Simulation summary

r²SCAN gives Zr3TaZn8 (R3m) a 4d-projected local density of states at the Fermi level per eV per zirconium atom of 0.70, a 5d-projected local density of states at the Fermi level per eV per tantalum atom of 1.07 and a 3d-projected local density of states at the Fermi level per eV per zinc atom of 0.012.